Simulation summary

At the hybrid DFT (HSE06) level, the (0 1 0) face of BeHg5Te6 (Cm, monoclinic) (13.5 Å slab) shows a calculated Eg (direct) of 1.229 eV.